Calculated properties

Task: estimate the r2SCAN+SOC result for a sheet of Pt3TeSe5 (remark: doubtful).
Answer: electron affinity (EA) 4.5 eV

Task: estimate the DFT (r2SCAN) result for ordered In₀.₅GaAl₀.₅O₃(001) surface (space group C2/c, monoclinic) (7.8 Å film).
Answer: electron affinity (EA) 4.6 eV